First-principles data

Within r²SCAN, LaMgCu5 (Pnma) is found to have a worst-axis resistivity scaling figure of merit ρ_0 × λ of 25.5 ×10⁻¹⁶ Ω m².

tetragonal Rb₂NaNbOF₅ (I4mm) was studied in r²SCAN, where its E_f equals -3.09 eV atom⁻¹.

Pd3PtSb2 (Cmc21) was studied in r²SCAN, where its Sb 5p PDOS per atom integrated over occupied states equals 3.3 and its mean energy of the filled antimony 5p states measured from the Fermi level equals -4.50 eV.

YbCmTe3 (Cmcm) was studied in r2SCAN+rVV10, where its E_f equals -1.49 eV atom⁻¹.

orthorhombic Mn₃(AsO₄)(OH)₄ (Pnma) was studied in r2SCAN+U, where its As 4p PDOS per atom integrated over occupied states equals 1.2, its VBM-referenced center of mass of the occupied As 4p partial DOS equals -6.05 eV, its O 2p PDOS per atom integrated over occupied states equals 5.1 and its VBM-referenced center of mass of the occupied O 2p partial DOS equals -4.22 eV.

Within r²SCAN, monoclinic La₄B₂N₅ (C2/m) is found to have a 450 nm reflectance of 25 %, a 550 nm reflectance of 24 %, a 633 nm reflectance of 23 % and a 650 nm reflectance of 22 %.

Within r²SCAN, Y2VCo16 (R3m) is found to have an average net Bader charge per Y atom of 1.68 e, an average net Bader charge per V atom of 1.01 e and an average net Bader charge per Co atom of -0.27 e.

HfCoRhPt (Pmmm) was studied in r²SCAN, where its plasma energy ħω_p equals 4.44 eV, its root-mean-square Fermi velocity equals 5.50 ×10⁵ m/s, its resistivity–mean free path product (ρλ) equals 14.8 ×10⁻¹⁶ Ω m², its minimum plasma frequency equals 4.13 eV, its plasma frequency along the direction where it is highest equals 4.71 eV and its resistivity scaling figure of merit ρλ for the best axis equals 13.7 ×10⁻¹⁶ Ω m².

Within r²SCAN, tetragonal VRh₆Ge (P4/mmm) is found to have a V_zz(V) of -2.17 ×10²¹ V/m², a V quadrupolar asymmetry parameter η_Q of 0.00, a magnitude of the V quadrupole coupling constant of 2.73 MHz, a maximum vanadium nuclear quadrupole resonance (NQR) frequency of 0.586 MHz, a V_zz(Ge) of 0.43 ×10²¹ V/m² and a Ge quadrupolar asymmetry parameter η_Q of 0.00.

Within r²SCAN, trigonal Mg₃Ag₂Zn₂Ga₄ (P-3m1) is found to have a mean Bader atomic volume of magnesium of 6.7 Å3, a mean Bader atomic volume of silver of 24.2 Å3, a mean Bader atomic volume of zinc of 21.8 Å3 and a mean Bader atomic volume of gallium of 22.5 Å3.

monoclinic CaMg₂Ga₂N₄ (Cm) was studied in r2SCAN shifted to the HSE06 gap, where its refractive index (589 nm, 22° from c) equals 2.32, its refractive index n_b at 589 nm equals 2.34 and its n (λ = 589 nm, E at 64° to a) equals 2.39.

triclinic Ca₄ZrTi₃Ge₄O₂₀ (P-1) was studied in r²SCAN, where its energy above the convex hull equals 5 meV/atom, its atomisation energy per atom equals 6.03 eV atom⁻¹ and its mass per unit volume equals 4.23 g cm⁻³.

hexagonal ThRh₂Ga (P6₃/mmc) was studied in r²SCAN, where its free-carrier plasma energy without interband screening equals 4.07 eV, its unscreened plasma energy (minimum over polarisation directions) equals 3.49 eV, its lowest volume plasmon energy E_p equals 14.45 eV, its solar absorptance at zero transmittance equals 42 %, its luminous transmittance of a 10 nm thick film equals 22 % and its spectral extent of optical hyperbolicity equals 0.00 eV.

triclinic C₂₆H₂₀B₂Cl₂N₄O₄ (P-1) was studied in r2SCAN+rVV10, where its calculated bandgap equals 1.29 eV.

Within r2SCAN+U, monoclinic VP₂O₇ (P2₁) is found to have an electron effective mass for density of states calculations of 7.3 m0, an effective density of states for electrons at T = 300 K of 5e+20 per cm³, an energy difference from the first conduction band to the next with the same spin of 0.00 eV, an opposite-spin CB edge relative to the overall CB minimum of 0.84 eV, a hole effective mass m_h* of 5.1 m0 and a m*_DOS,h of 2.9 m0.

Within r²SCAN, tetragonal ZrTi₂InB (P4/mmm) is found to have a 400–700 nm absorption cross section per volume of a sphere in water in the small-particle limit of 10 μm²/μm³ and a 700–1350 nm absorption cross section per volume of a sphere in water in the small-particle limit of 3.3 μm²/μm³.